Simulation summary

RbSbF6 (rubidium hexafluoroantimonate) (space group R-3, rhombohedral), temperature: 300 by Boltzmann equation in r2SCAN → average phonon linewidth-to-frequency ratio at 300 K from the Boltzmann transport equation with r2SCAN 11.4 %
Rb3TbCl6 (space group R3) by r²SCAN → volume per atom 36.0 Å^3/atom
Rb5Lu3F14 (space group P4/mnc) by HSE → theoretical smallest direct gap 8.22 eV
Cs2AgInCl6 double perovskite (space group Fm-3m) by r2SCAN+rVV10 → hole effective mass in the heaviest direction 0.83 m₀, splitting between the top two valence bands at the VBM 0.00 eV, minimum energy separation to the next conduction band for states near the CBM 4.02 eV, minimum energy spacing between the highest and second-highest valence bands near the band edge 0.00 eV